DFT results

Task: estimate the r2SCAN result for a sodium-for-aluminum substitution (Na(Al)) in wurtzite aluminum nitride (spin-polarized, total moment 1 μB at charge state -1 and 0 μB at charge state -2) (remark: from an extrapolated curve; such barriers missed their lab check, and real ones can be far lower).
Answer: classical capture barrier from the configuration-coordinate curves (hole capture at charge -2) 0.92 eV